At the HSE06 level, a wurtzite AlP(11-20) slab [P63mc] (thickness t = 3.9 Å) shows an electron affinity of 3.47 eV.